We ran SevenNet-0 (machine-learned potential) on Cs2In3I2Br3 (C2/m, no. 12) (remark: doubtful: it relaxed to a cell whose proportions differ from the given one's by over 8%) and found that its G_Hill is 3.05 GPa, its Hill-averaged Young's modulus is 8.15 GPa, its Poisson's ratio from the Hill-averaged bulk and shear moduli is 0.335, its longitudinal wave velocity of the polycrystalline aggregate is 1.762 km/s, its S-wave velocity of the polycrystalline material is 0.878 km/s and its Debye characteristic temperature from elastic data is 81.69 K.
We ran PBEsol on CaPb3Ge2O8 (C2, no. 5) (under uniaxial strain of -0.5% in the [010] direction) and found that its elastic strain energy is 0.128 meV/atom and its σ_uniaxial (tensile > 0) is -0.541 GPa.